* RbTiNbO5 [#62]: r2SCAN shifted to the HSE06 gap refractive index at long wavelengths 2.01, electronic permittivity 4.05, refractive index at 589 nm 2.07, birefringence at long wavelengths 0.092, birefringence at 589 nm 0.101, Abbe number 26
* Rh2FeAl [#123]: DFT-r2SCAN plasma frequency 4.67 eV, rms Fermi velocity 5.52 ×10⁵ m/s, resistivity times mean free path 15.0 ×10⁻¹⁶ Ω m², lowest plasma frequency 3.86 eV, highest plasma frequency 5.03 eV, resistivity times mean free path along best axis 12.0 ×10⁻¹⁶ Ω m²
* Rh2GeSb [#26]: DFT-r2SCAN (remark: metallic, and in good metals electrons carry most of the heat) electronic thermal conductivity by Wiedemann Franz at 300 K 32 W/(m K), bulk over shear modulus 2.01, longitudinal sound speed 5.12 km/s, transverse sound speed 2.80 km/s, mean sound speed 3.12 km/s, Debye temperature 361 K, minimum lattice thermal conductivity 0.90 W/(m K)
* SrCu6Al [Immm]: DFT-r2SCAN field gradient Vzz (Sr) 5.74 ×10²¹ V/m², field gradient's asymmetry (Sr) 0.96, quadrupole coupling size (Sr) 42.3 MHz, highest NQR line (Sr) 6.49 MHz, field gradient Vzz (Al) 1.80 ×10²¹ V/m², field gradient's asymmetry (Al) 0.89
* BaSrPBr [#160]: r2SCAN+rVV10 hole mass (in the ab plane) 2.9 m_e, hole mass (along c) 9.8 m_e
* Rb2Mg5Tl3 [I4/mmm]: DFT-r2SCAN electrons per atom (filled shells, Rb 4p) 6.0, band centre from the Fermi level (filled shells, Rb 4p) -12.72 eV, electrons per atom (filled shells, Tl 6s) 1.8, band centre from the Fermi level (filled shells, Tl 6s) -6.69 eV, electrons per atom (filled shells, Tl 6p) 3.3, band centre from the Fermi level (filled shells, Tl 6p) -1.70 eV
* Cu3Mn(PO4)4 [#6]: r2SCAN+U magnetisation 0.15 T, spin polarisation at Fermi level 58 %
* Au2GaSn8 [#12]: DFT-r2SCAN formation energy 0.06 eV per atom